| compound | case | functional | remark | C_Q (e²qQ/h) of ⁷¹Ga [MHz] | electric-field-gradient (EFG) asymmetry η |
|---|---|---|---|---|---|
| melt-quenched amorphous InGaZnO₄ (quench rate 270 K/ps) | Ga atom (bonded to 4 O at 1.83 to 1.86 Å), non-defective cell, melt-quench realization 3 | r2SCAN meta-GGA | such values missed their lab check; a learned potential made the glass | 9.4 | 0.47 |